Ca2Y4SO7 [R3m] by GGA-PBEsol -> computed energy band gap 3.4 eV